Simulation summary

When the (100) surface of MgY2Cu2 (P4/mbm) (7.6 Å film) is calculated with LDA (remark: doubtful: it includes the strain energy of another functional's geometry), the surface energy is 1.6 J/m2. When the (110) surface of Nb2RuTe4 (C2/m) (10.6 Å film) is calculated with HISS (remark: doubtful: it includes the strain energy of another functional's geometry), the surface energy is 0.7 J/m2. When P2Pt5(001) surface (C2/c, #15) (d_slab = 3.7 Å) is calculated with r2SCAN, the surface energy is 1.4 J/m2. When OV(100) surface (P4/nmm, #129) (d_slab = 12.6 Å) is calculated with PBEsol, the surface energy is 0.9 J/m2. When AuBr3K(100) surface (C2/m, #12) (d_slab = 10.8 Å) is calculated with HSE06 (remark: doubtful: it includes the strain energy of another functional's geometry), the surface energy is 0.1 J/m2. We ran PET-OMAD-S (machine-learned potential) on AuBaPd2(11-20) surface (R-3m, #166) (d_slab = 9.2 Å) and found that its surface energy is 0.9 J/m2. We ran PET-OMAD-S (machine-learned potential) on the (100) surface of PbTe3 (P4/nmm) (11.2 Å film) and found that its surface energy is 0.4 J/m2. When FHK2(10-10) surface (R-3m, #166) (d_slab = 6.7 Å) is calculated with mBEEF (remark: doubtful: it includes the strain energy of another functional's geometry), the surface energy is 0.5 J/m2. When Hf2NTi(010) surface (Immm, #71) (d_slab = 6.1 Å) is calculated with HSE06 (remark: doubtful: it includes the strain energy of another functional's geometry), the surface energy is 2.0 J/m2. We ran MACE-MPA-0 (machine-learned potential) on LaRhScSi2(100) surface (I-4m2, #119) (d_slab = 8.3 Å) and found that its surface energy is 1.3 J/m2. When BaMgO2(001) surface (Pnma, #62) (d_slab = 18.0 Å) is calculated with SevenNet-0 (machine-learned potential), the surface energy is 0.8 J/m2. We ran PBEsol on Cs2MgSnTe4(100) surface (I-42m, #121) (d_slab = 9.0 Å) and found that its surface energy is 0.2 J/m2.